DFT results

RPBE//rev-vdW-DF2 run on BH3(ads) → BH2(ads) + H(ads) on Mo(110) at a F precoverage of 7.1 nm⁻², 1.12 nm² cell (remark: the layer rearranges into a higher form than its reference, and a lower one may exist; any barrier to entering the layer is left out) finished: apparent activation barrier, referenced to the gas-phase reactant = -1.16 eV
optB88-vdW//rev-vdW-DF2 run on C2H2* dissociation to CHC* + H* on CH3C/Rh(111) with 4.0 CH3C species/nm², 1.01 nm² cell (remark: the same calculation in rev-vdW-DF2 missed its lab check on clean surfaces' barriers; any barrier to entering the layer is left out) finished: apparent activation barrier, referenced to the gas-phase reactant = -1.49 eV
RPBE//rev-vdW-DF2 run on SiF3CH3* → SiF2CH3* + F* on Ru(0001) (remark: DFT didn't follow the whole path) finished: apparent activation barrier, referenced to the gas-phase reactant = 1.17 eV